Compound & Space group & System & Method & Remark & Result \\
\hline
Cs2NiRhS4 & P2/m & 1 + 1 superlattice & r2SCAN+rVV10 & - & density of states within about 0.4 eV of the Fermi level 0.267 states/eV per atom; spin polarisation near the Fermi level 84.53 %; largest spin moment on one atom 0.978 μB \\
Pt$_2$Ag$_3$Ti$_3$ & R-3m, No. 166 & 1 + 1 superlattice & HSE06 & - & density of states within about 0.4 eV of the Fermi level 0.678 states/eV per atom \\
PtTaSe$_4$ & P-3m1, No. 164 & 1 + 1 superlattice & optB88-vdW & - & density of states within about 0.4 eV of the Fermi level 0.356 states/eV per atom; shear modulus (Hill average) 23.56 GPa; Young's modulus (Hill average) 59.76 GPa; elastic constant C11 126.3 GPa; elastic constant C12 36.38 GPa; elastic constant C13 19.95 GPa \\
Pt$_3$Pd$_3$Ti$_2$ & R-3m, No. 166 & 1 + 1 superlattice & HSE06 & doubtful: the average over energy may be far from the value at the Fermi level itself, and can even change the other way & density of states within about 0.4 eV of the Fermi level 0.402 states/eV per atom \\
RuCoFeCr & I-4m2, No. 119 & 3 + 3 superlattice & r²SCAN & doubtful & density of states within about 0.4 eV of the Fermi level 0.833 states/eV per atom; spin polarisation near the Fermi level -40.67 %; largest spin moment on one atom 3.032 μB \\
HgZn2SeTe2 & C222 & - & r²SCAN & - & density of states within about 0.4 eV of the Fermi level 0.037 states/eV per atom \\
Ti4Ir & I4/m & - & PBEsol & - & density of states within about 0.4 eV of the Fermi level 1.253 states/eV per atom \\
Zn$_2$Rh$_3$Cr & P4/mmm, No. 123 & - & SCAN+rVV10 & - & density of states within about 0.4 eV of the Fermi level 0.573 states/eV per atom; spin polarisation near the Fermi level 39.38 %; largest spin moment on one atom 2.572 μB \\
Nb$_4$ScZrHf$_2$ & Cmm2, No. 35 & 2 + 2 superlattice & vdW-DF2 & - & density of states within about 0.4 eV of the Fermi level 1.641 states/eV per atom \\
Hf2Zr2C3S & Cmm2 & 2 + 2 superlattice & mBEEF & - & density of states within about 0.4 eV of the Fermi level 0.237 states/eV per atom \\
Ba2HgSn & P4/mmm & - & MS-PBEl & - & density of states within about 0.4 eV of the Fermi level 0.620 states/eV per atom \\
CoVSi$_2$ & P4/nmm, No. 129 & - & HSE06 & - & density of states within about 0.4 eV of the Fermi level 0.368 states/eV per atom \\
Fe$_2$YLaC$_4$ & P1, No. 1 & 1 + 1 superlattice & r²SCAN & - & density of states within about 0.4 eV of the Fermi level 0.399 states/eV per atom; spin polarisation near the Fermi level -45.55 %; largest spin moment on one atom 1.730 μB \\
yttrium dialuminide & Fd-3m, No. 227 & - & r2SCAN-L & - & density of states within about 0.4 eV of the Fermi level 0.516 states/eV per atom \\
Ba8PbGeP2 & P4/mmm & 1 + 1 superlattice & HSE06 & - & density of states within about 0.4 eV of the Fermi level 0.461 states/eV per atom; shear modulus (Hill average) 12.11 GPa; Young's modulus (Hill average) 31.39 GPa; elastic constant C11 41.74 GPa; elastic constant C12 24.21 GPa; elastic constant C13 10.65 GPa \\
Sn$_2$Ir$_2$Mg & Pmmn, No. 59 & - & optB88-vdW & - & density of states within about 0.4 eV of the Fermi level 0.410 states/eV per atom \\
Ni$_3$PdGe$_2$ & P4mm, No. 99 & - & rSCAN & - & density of states within about 0.4 eV of the Fermi level 0.259 states/eV per atom \\
GaAlPd$_2$ & P4/mmm, No. 123 & 3 + 3 superlattice & PBEsol & - & density of states within about 0.4 eV of the Fermi level 0.347 states/eV per atom; shear modulus (Hill average) 39.86 GPa; Young's modulus (Hill average) 110.6 GPa; Poisson's ratio (Hill average) 0.388; longitudinal speed of sound in a polycrystal 4.903 km/s; transverse speed of sound in a polycrystal 2.101 km/s \\
Cu$_2$AgI$_4$ & P-42m, No. 111 & - & rSCAN & - & density of states within about 0.4 eV of the Fermi level 0.776 states/eV per atom \\
La4PTeSe2 & P2/m & - & BEEF-vdW & - & density of states within about 0.4 eV of the Fermi level 0.591 states/eV per atom \\
CuTa$_5$ & P4/mmm, No. 123 & - & HSE06 & - & density of states within about 0.4 eV of the Fermi level 0.850 states/eV per atom \\
V$_4$C$_2$SnGe & P-6m2, No. 187 & 1 + 1 superlattice & PBEsol & - & density of states within about 0.4 eV of the Fermi level 0.714 states/eV per atom; shear modulus (Hill average) 100.6 GPa; Young's modulus (Hill average) 255.4 GPa; highest zone-centre vibration of the computed cell 694.2 cm⁻¹; Poisson's ratio (Hill average) 0.270; longitudinal speed of sound in a polycrystal 6.719 km/s \\
Zn$_3$NiGd$_2$ & Pmm2, No. 25 & - & v2-sregTM & - & density of states within about 0.4 eV of the Fermi level 0.757 states/eV per atom; spin polarisation near the Fermi level 3.55 %; largest spin moment on one atom 6.898 μB \\
Pd2NiPtSi2 & P21/m & 4 + 4 superlattice & N12 & doubtful: the k-mesh, or the interpolation on it, may be too coarse & density of states within about 0.4 eV of the Fermi level 0.216 states/eV per atom \\
MnCu5 & Amm2 & - & HISS & not the ground state & density of states within about 0.4 eV of the Fermi level 0.234 states/eV per atom; spin polarisation near the Fermi level -7.32 %; largest spin moment on one atom 4.392 μB \\
PdErAsP & P4/nmm, No. 129 & - & r²SCAN & - & density of states within about 0.4 eV of the Fermi level 0.857 states/eV per atom; spin polarisation near the Fermi level -25.51 %; largest spin moment on one atom 2.842 μB \\
Ag$_2$Ba & P6/mmm, No. 191 & - & PBEsol & - & density of states within about 0.4 eV of the Fermi level 0.440 states/eV per atom \\
Pd$_5$Ta & C2/m, No. 12 & - & WC & - & density of states within about 0.4 eV of the Fermi level 0.568 states/eV per atom \\
AgEuAs & P6$_3$/mmc, No. 194 & - & r²SCAN & doubtful & density of states within about 0.4 eV of the Fermi level 1.915 states/eV per atom \\
NbMoW6 & Pmmn & 2 + 2 superlattice & MS0 & - & density of states within about 0.4 eV of the Fermi level 0.451 states/eV per atom \\
FeCoNi2 & P4/mmm & - & TPSS & - & density of states within about 0.4 eV of the Fermi level 0.704 states/eV per atom; spin polarisation near the Fermi level -45.09 %; largest spin moment on one atom 2.737 μB \\
vanadium monoboride & Pnma, No. 62 & - & LDA & - & density of states within about 0.4 eV of the Fermi level 0.316 states/eV per atom \\